Task: estimate the MACE-MPA-0 (machine-learned potential) result for HfZr2GeO8 [#65].
Answer: formation enthalpy -3.1 eV atom⁻¹

Task: estimate the r²SCAN result for Fe2Pt2PdMn2Ni [#12].
Answer: longitudinal sound speed in the polycrystalline material 4.845 km/s, transverse sound velocity v_t of the polycrystalline aggregate 2.474 km/s and Debye temperature from elastic constants 343.0 K

Task: estimate the HSE06 result for CsRbK2Pt2Te4 [#5] (biaxial ε_∥ = -0.5%, (010) plane).
Answer: lattice parameter along the a axis 9.078 Å, lattice parameter b 10.78 Å, unit cell dimension c 7.993 Å, density ρ 5.664 g cm⁻³, mean nearest-neighbor separation 3.039 Å and shortest center-to-vertex distance in the Pt coordination polyhedron 2.640 Å

Q: What does optPBE-vdW give for Fe5Co4Ni [#83] (shear strain of +3% between the [100] and [001] directions)?
A: The calculated band gap E_g is 0.0 eV.